Calculated properties

Mg₇Sb (Fm3̄m, #225), Li_Mg (next to 12 Mg), substituted fraction x = 1/28 by DFT-r2SCAN → mean density of states in a window of roughly ±0.4 eV centred on E_F 0.375 states/eV per atom
Cu₃AsS₄ (P4̄3m, #215), Al_As, substituted fraction x = 1/4 by DFT-r2SCAN → cell parameter a 5.248 Å, ⟨d_NN⟩ (dopant site, 4-fold coordination) 2.274 Å, relative change in volume per atom -0.674 %
SrMo8C9 (R3m), far pair by LAK → mean density of states in a window of roughly ±0.4 eV centred on E_F 0.438 states/eV per atom
Pt₅In, slab model of the (010) surface, thickness ≈ 8 Å, indexed as {110} in the underlying cubic cell, Rh substituted for the outermost Pt by DFT-PBEsol (remark: doubtful) → net magnetization 0.03 μ_B/atom
Hf4Zr3C2N5 (Cm) by DFT-PBEsol → mean density of states in a window of roughly ±0.4 eV centred on E_F 0.273 states/eV per atom
HgSb₂Se₂Cl₂ (C2/m, #12) by DFT-r2SCAN → volume per atom 29.4 Å³ per atom
Pd₂AgSn₄ (R3̄m, #166), (101̄1)-oriented surface, 11.2-Å-thick slab by DFT-r2SCAN → mean density of states in a window of roughly ±0.2 eV centred on E_F 0.323 states/eV per atom
NbPt₃ (Pmmn, #59), Au_Pt (site 2 of 2), substituted fraction x = 1/24 by DFT (LDA) → mean density of states in a window of roughly ±0.4 eV centred on E_F 0.585 states/eV per atom
Ta₃WMn₂ (P4/mmm, #123) by DFT-r2SCAN → E_f -0.07 eV/atom
Ta3S4 (P63/m) by PET-OMat-S (machine-learned potential) → K_0 95 GPa
MgPt6Sn (P4/mmm), neutral Mg-on-Sn antisite, 32-atom cell, from the pure elements by DFT (LDA) (remark: doubtful: it includes the strain energy of another functional's geometry) → formation energy -0.55 eV
Ti₂Ag (I4/mmm, #139), Ru_Ag, substituted fraction x = 1/9 by DFT-PBEsol → mean density of states in a window of roughly ±0.4 eV centred on E_F 0.693 states/eV per atom